{"formula": "2H-MoTe2 (P63/mmc) with I on 1% of the Te sites (2.6×10²⁰ cm⁻³)", "case": "bulk layered crystal, periodic array of neutral dopants, at the undoped r2SCAN+rVV10 lattice, no spin-orbit coupling", "xc": "TASK on r2SCAN+rVV10 geometries", "remark": "the same calculation in HSE06 missed its lab check; the sampled k-points may miss some valleys", "optical bandgap increase of the undoped host with as many excess electrons in a homogeneous neutralizing background [eV]": 0.029, "conductivity effective mass of the undoped host with an equal electron concentration in jellium [mₑ]": 0.688, "unscreened ωp of the jellium-compensated pristine host at equal electron concentration [eV]": 0.721}
{"formula": "GaSb:Te (F-43m, N_Te = 5.5×10²⁰ cm⁻³, 3.12% of Sb sites)", "case": "periodic doping, neutral charge state, lattice vectors held at pristine r2SCAN+rVV10 values, SOC off", "xc": "r²SCAN", "remark": "the same calculation in HSE06 missed its lab check", "rigid-band blue shift of the absorption edge of the undoped host at the same electron density [eV]": 0.592, "rigid-band electron optical effective mass of the undoped host at equal carrier density [mₑ]": 0.171, "bare plasma energy for the same number of electrons in the rigid bands of the undoped host [eV]": 2.11}
{"formula": "Be-doped GaAlAs₂ (P-4m2, 3.12% of Al sites substituted, 3.4×10²⁰ cm⁻³)", "case": "neutral dopants arranged periodically in an ordered alloy, fixed undoped r2SCAN cell, without spin-orbit interaction", "xc": "r²SCAN", "remark": "the same calculation in HSE06 missed its lab check", "band-filling shift of the absorption edge for as many holes in the rigid bands of the dopant-free host [eV]": 0.169, "m_opt (pristine host, rigid-band model, equal hole density) [mₑ]": 0.467, "unscreened free-carrier plasma energy from rigid emptying of the undoped host's valence bands to the same hole concentration [eV]": 1.00}
{"formula": "In2O3 (Ia-3) with Re on 3.12% of the In sites (9.5×10²⁰ cm⁻³)", "case": "periodic array of neutral dopants, site beside 6 O, at the undoped r2SCAN lattice, site symmetry -3, no spin-orbit coupling", "xc": "r²SCAN", "remark": "the same calculation in HSE06 missed its lab check", "rigid-band blue shift of the absorption edge of the undoped host at the same electron density [eV]": 1.221, "rigid-band electron optical effective mass of the undoped host at equal carrier density [mₑ]": 0.389, "bare plasma energy for the same number of electrons in the rigid bands of the undoped host [eV]": 1.84}